Q: What does r2SCAN+rVV10 give for a bilayer with MgI2 on top of WS2?
A: The binding energy is 12.4 meV/Å², the spacing is 3.70 Å and the interface dipole is -0.0817 eV.

Task: estimate the r2SCAN+rVV10 result for a bilayer with arsenene on top of MoS2.
Answer: binding energy 14.4 meV/Å², spacing 3.53 Å and interface dipole -0.0503 eV

Task: estimate the r2SCAN+rVV10 result for a bilayer with InOCl on top of ZrS2.
Answer: binding energy 10.1 meV/Å², spacing 3.30 Å and interface dipole -0.0506 eV

Task: estimate the r2SCAN+rVV10 result for a bilayer with CdBr2 on top of MoSe2.
Answer: binding energy 12.6 meV/Å², spacing 3.54 Å and interface dipole -0.0568 eV

Q: What does r2SCAN+rVV10 give for a bilayer with WS2 on top of PtTeS?
A: The binding energy is 16.3 meV/Å², the spacing is 3.36 Å and the interface dipole is -0.118 eV.

Task: estimate the r2SCAN+rVV10 result for a bilayer with GaSe on top of W0.25Mo0.75Se2.
Answer: binding energy 14.5 meV/Å², spacing 3.52 Å and interface dipole -0.0593 eV

Q: What does r2SCAN+rVV10 give for a bilayer with BN on top of Sb2Te3?
A: The binding energy is 14.4 meV/Å², the spacing is 3.61 Å and the interface dipole is -0.125 eV.

Q: What does r2SCAN+rVV10 give for a bilayer with InOBr on top of SnS?
A: The binding energy is 11.9 meV/Å², the spacing is 3.46 Å and the interface dipole is 0.0394 eV.

Q: What does r2SCAN+rVV10 give for a bilayer with GaS on top of HfNCl?
A: The binding energy is 12.9 meV/Å², the spacing is 3.38 Å and the interface dipole is 0.0627 eV.

Q: What does r2SCAN+rVV10 give for CaI2 on HfSSe?
A: The binding energy is 10.0 meV/Å², the spacing is 3.66 Å and the interface dipole is -0.0839 eV.

Q: What does r2SCAN+rVV10 give for a bilayer with CaFI on top of SnS?
A: The binding energy is 12.3 meV/Å², the spacing is 3.70 Å and the interface dipole is -0.187 eV.

Task: estimate the r2SCAN+rVV10 result for a bilayer with CdBr2 on top of ZrS3.
Answer: binding energy 12.2 meV/Å², spacing 3.44 Å and interface dipole -0.0200 eV

Task: estimate the r2SCAN+rVV10 result for PtSeTe on GeH.
Answer: binding energy 8.87 meV/Å², spacing 2.89 Å and interface dipole 0.00900 eV

Task: estimate the r2SCAN+rVV10 result for a bilayer with LaOBr on top of GeH.
Answer: binding energy 7.21 meV/Å², spacing 2.73 Å and interface dipole -0.0459 eV

Task: estimate the r2SCAN+rVV10 result for BN on PdS2.
Answer: binding energy 15.9 meV/Å², spacing 3.28 Å and interface dipole -0.183 eV

Task: estimate the r2SCAN+rVV10 result for BiClTe on MgAl2Se4.
Answer: binding energy 11.0 meV/Å², spacing 3.68 Å and interface dipole 0.0714 eV

Q: What does r2SCAN+rVV10 give for a bilayer with CH on top of MoSTe?
A: The binding energy is 15.2 meV/Å², the spacing is 3.04 Å and the interface dipole is -0.0606 eV.

Q: What does r2SCAN+rVV10 give for BiTeCl on Bi2Te2Se?
A: The binding energy is 10.6 meV/Å², the spacing is 3.45 Å and the interface dipole is 0.0224 eV.

Q: What does r2SCAN+rVV10 give for a bilayer with GeI2 on top of PtTe2?
A: The binding energy is 12.1 meV/Å², the spacing is 3.80 Å and the interface dipole is -0.0865 eV.

Q: What does r2SCAN+rVV10 give for a bilayer with W0.25Mo0.75Te2 on top of HfS2 (remark: unreliable, as it has next to no gap)?
A: The binding energy is 15.7 meV/Å², the spacing is 3.61 Å and the interface dipole is -0.158 eV.

Task: estimate the r2SCAN+rVV10 result for LaOBr on ZrSe2.
Answer: binding energy 11.2 meV/Å², spacing 3.46 Å and interface dipole -0.0831 eV

Q: What does r2SCAN+rVV10 give for a bilayer with HgI2 on top of PdSe2?
A: The binding energy is 10.3 meV/Å², the spacing is 3.47 Å and the interface dipole is -0.0281 eV.

Task: estimate the r2SCAN+rVV10 result for a bilayer with ZrNBr on top of HfNBr.
Answer: binding energy 14.1 meV/Å², spacing 3.50 Å and interface dipole 0.00368 eV

Task: estimate the r2SCAN+rVV10 result for a bilayer with BN on top of MgAl2Se4.
Answer: binding energy 13.9 meV/Å², spacing 3.48 Å and interface dipole -0.119 eV

Q: What does r2SCAN+rVV10 give for a bilayer with PdS2 on top of MoSeTe?
A: The binding energy is 16.9 meV/Å², the spacing is 3.50 Å and the interface dipole is 0.0668 eV.

Task: estimate the r2SCAN+rVV10 result for a bilayer with MoSTe on top of PtSTe.
Answer: binding energy 16.1 meV/Å², spacing 3.96 Å and interface dipole -0.109 eV

Q: What does r2SCAN+rVV10 give for a bilayer with CH on top of GaS?
A: The binding energy is 12.7 meV/Å², the spacing is 2.75 Å and the interface dipole is -0.0138 eV.

Task: estimate the r2SCAN+rVV10 result for SnO on MoSe2.
Answer: binding energy 13.3 meV/Å², spacing 3.80 Å and interface dipole -0.106 eV

Task: estimate the r2SCAN+rVV10 result for BN on ZrS3.
Answer: binding energy 16.1 meV/Å², spacing 3.39 Å and interface dipole -0.0879 eV

Q: What does r2SCAN+rVV10 give for InOCl on ZrSe3?
A: The binding energy is 10.8 meV/Å², the spacing is 3.42 Å and the interface dipole is -0.0162 eV.

Task: estimate the r2SCAN+rVV10 result for MoSeS on MoS2.
Answer: binding energy 17.6 meV/Å², spacing 3.39 Å and interface dipole 0.00611 eV

Q: What does r2SCAN+rVV10 give for a bilayer with PdS2 on top of WSe2?
A: The binding energy is 16.5 meV/Å², the spacing is 3.30 Å and the interface dipole is 0.00968 eV.